CuPt<sub>2</sub>Co (P-6m2, hexagonal) was studied in EAM (force field), where its elastic constant C44 equals 41.72 GPa, its Poisson's ratio (Hill average) equals 0.393, its longitudinal speed of sound in a polycrystal equals 4.004 km/s, its transverse speed of sound in a polycrystal equals 1.680 km/s and its elastic Debye temperature equals 242.6 K.
Within r2SCAN, half-Heusler BiNiY is found to have a lowest optical phonon at the zone centre (negative if imaginary) of 148.0 cm⁻¹.
MnEuO<sub>2</sub> (R-3m, rhombohedral) was studied in PBE (remark: not the ground state), where its mean Fermi velocity equals 1.343 10⁵ m/s and its largest spin moment on one atom equals 6.465 μB.
AlGaP<sub>2</sub> (P3m1, trigonal) was studied in r2SCAN (remark: without LO-TO splitting), where its top optical phonon equals 453 cm⁻¹.